Al transport along the coincidence interface of Rh(111) with β-Si3N4(0001), 25:3 supercell match, relative rotation 30°, with the strain (2% and 2%) applied to Si3N4 by RPBE (remark: the same calculation in r2SCAN missed its lab check; an idealized interface) => energy difference between substitutional Al and the most stable state of Al there 0.00 eV, excess energy of the Al_Rh–V_Rh defect complex over the most favorable Al state there 0.72 eV, relative energy of the Al interstitial or interstitialcy, referenced to the most stable Al state there 1.13 eV
diffusion of Al within the plane of the Σ3 (112)/[1-10] symmetric tilt GB of FCC Ir by PBEsol (remark: the same calculation in r2SCAN missed its lab check) => energy difference between substitutional Al and the most stable state of Al there 0.00 eV, excess energy of the Al_Ir–V_Ir defect complex over the most favorable Al state there 1.64 eV, relative energy of the Al interstitial or interstitialcy, referenced to the most stable Al state there 2.38 eV